First-principles data

HfTiSe<sub>2</sub>Te<sub>2</sub> in P3m1, P on the Te site (site 2 of 4), 1 in 12 by PET-MAD-S 1.6 (machine-learned potential) (remark: doubtful: it includes the strain energy of another functional's geometry) => substitution energy 0.9 eV
V<sub>3</sub>Te in Pm-3n, Fe on the vanadium site, 1 in 24 by r2SCAN+rVV10 => substitution energy 1.3 eV
Y<sub>2</sub>Pd<sub>3</sub>RhGe<sub>4</sub> in C222, Ni on the Pd site (4-fold site), 1 in 9 by PET-OMat-S (machine-learned potential) => substitution energy 0.4 eV
Sc4AgZn in P4/mmm, Al substituting for Zn, 1 in 4 by r2SCAN+SOC (remark: doubtful: it includes the strain energy of another functional's geometry) => substitution energy -0.2 eV
Sc<sub>3</sub>MnS<sub>6</sub> in R3, Y on the Sc site (site 1 of 3), 1 in 9 by r2SCAN meta-GGA => substitution energy -0.4 eV
kesterite-type MgCu<sub>2</sub>SnSe<sub>4</sub>, Bi on the Sn site, 1 in 4 by r2SCAN+rVV10 => substitution energy 1.0 eV
Fe<sub>2</sub>AlB<sub>2</sub> in P4/mbm, Pb on the Al site, 1 in 6 by DFT (PBEsol) => substitution energy 5.4 eV
Cr23C6-type Fe23B6 in Fm-3m, C substituting for B, 1 in 6 by SevenNet-0 (machine-learned potential) => substitution energy 0.9 eV
Ti<sub>3</sub>IrPdIn<sub>3</sub> in P-6, Mo on the Ti site, 1 in 9 by DFT-LDA (remark: doubtful: it includes the strain energy of another functional's geometry) => substitution energy 1.5 eV
beta-MgMoO4 in C2/m, In substituting for Mo (site 1 of 2), 1 in 4 by r2SCAN meta-GGA (remark: doubtful: it includes the strain energy of another functional's geometry) => substitution energy 9.6 eV
AuCu3 in I4/mmm, Cd substituting for Cu (site 1 of 2), 1 in 24 by PET-MAD-S 1.6 (machine-learned potential) => substitution energy 0.2 eV
TiSi<sub>4</sub>TaC<sub>6</sub> in P3m1, P on the Si site (site 1 of 4), 1 in 16 by DFT (PBEsol) => substitution energy 0.6 eV